First-principles data

DFT-PBEsol run on AuFeOTe (#67) (remark: doubtful: it includes the strain energy of another functional's geometry) finished: formation energy per atom = -0.30 eV atom⁻¹
DFT-r2SCAN run on Cu2BaGeO4 (#164) (remark: doubtful: it includes the strain energy of another functional's geometry) finished: formation energy per atom = -1.03 eV atom⁻¹
DFT-PBEsol run on ordered Sn0.4Ge0.6S0.2Se0.8 (#8) finished: formation energy per atom = -0.30 eV atom⁻¹
DFT-r2SCAN run on Fe5Co3Ni2 (#65) finished: formation energy per atom = -0.12 eV atom⁻¹
PET-OMAD-S (machine-learned potential) run on Ga7PAs5Sb (#160) finished: formation energy per atom = -0.28 eV atom⁻¹
DFT-r2SCAN run on Pt3CoNi8 (#47) (remark: doubtful: it includes the strain energy of another functional's geometry) finished: formation energy per atom = -0.09 eV atom⁻¹
DFT-r2SCAN run on ordered Sn0.1Ge0.9 (#160) (remark: doubtful: it includes the strain energy of another functional's geometry) finished: formation energy per atom = 0.03 eV atom⁻¹
DFT (LDA) run on AlB5N6 (#189) (remark: doubtful: it includes the strain energy of another functional's geometry) finished: formation energy per atom = -1.54 eV atom⁻¹
DFT (LDA) run on Ta3AlC2 MAX phase (remark: doubtful: it includes the strain energy of another functional's geometry) finished: formation energy per atom = -0.63 eV atom⁻¹
DFT-r2SCAN run on Pb2CGe (#8) finished: formation energy per atom = 0.88 eV atom⁻¹
MACE-MPA-0 (machine-learned potential) run on ordered WRuGe0.5Si3.5 (#6) finished: formation energy per atom = -0.27 eV atom⁻¹
DFT-PBEsol run on ordered Ge0.5Sn0.5S0.25Te0.75 (#47) finished: formation energy per atom = -0.19 eV atom⁻¹